| Formula | Symmetry | System | Method | Remark | Result |
|---|---|---|---|---|---|
| hexagonal HoRhSn intermetallic | P-62m | - | DFT (r2SCAN) | - | formation energy -0.98 eV/atom |
| tetragonal strontium nickel arsenide SrNi2As2 | I4/mmm | - | DFT (r2SCAN) | - | volume 18.1 Å³/atom |
| orthorhombic LaSn2 intermetallic | Cmmm | (131) face | r²SCAN+rVV10 | - | work function 3.51 eV |
| orthorhombic bismuth vanadium oxide Bi24V2O41 | P222 | Y_V | r²SCAN, against HSE06's band edges | - | defect's acceptor level, above the valence-band top 0.90 eV; defect's deepest level, from the nearer band edge 0.90 eV; peak of the defect's emission 0.79 eV; defect's classical barrier to capture 0.15 eV |
| cubic magnesium mercury tungsten selenide Mg3Hg12WSe16 | I-43m | - | r²SCAN+rVV10 | the magnetic order is undecided | largest atomic moment 0.73 μB; magnetisation 0.02 T; size of the spin polarisation at Fermi level 52 %; lead of parallel spins over the best other order 2 meV per magnetic atom |
| Ba3Pt2Sb3 | Cmcm | (010) surface, slab: large | the study of adsorption in BEEF-vdW (on RPBE's structures) | - | spread of the adsorption energy of OH over BEEF-vdW's ensemble 0.33 eV; spread of the adsorption energy of OOH over BEEF-vdW's ensemble 0.43 eV; spread of the adsorption energy of OH less that of OOH over BEEF-vdW's ensemble 0.18 eV |
| Tl2GeTeO6 | R3 | interstitial Zn | the study of a defect in DD-RSH-CAM (with r²SCAN+rVV10's lattice and size correction) | - | defect's donor level by DD-RSH-CAM, below the conduction-band bottom 1.76 eV; defect's deepest level by DD-RSH-CAM, from the nearer band edge 1.76 eV |
| tetragonal zinc beryllium selenide Zn3BeSe4 | I-42m | - | the Wannier-Mott model (on r²SCAN's masses and permittivity) | by the Wannier-Mott model | calculated binding energy of the exciton that the optical gap counts 0.04 eV |
| tetragonal calcium nickel silicide CaNi9Si2 | I4_1/amd | - | DFT (r2SCAN) | - | density 7.22 g/cm³; energy above competing phases -10 meV/atom; cohesive energy 4.80 eV/atom; states at Fermi level 0.86 per eV per atom |
| orthorhombic TmPdSn intermetallic | Pnma | (101) face | RPBE | - | adsorption energy of whole N2 in RPBE -0.30 eV |
| cubic nickel orthotitanate (Ni2TiO4) | Fd-3m | - | hybrid DFT (HSE06) | - | volume 10.3 Å³/atom |
| tetragonal Cr2Mn3Ga intermetallic | P4/mmm | - | DFT (r2SCAN) | - | formation energy -0.06 eV/atom |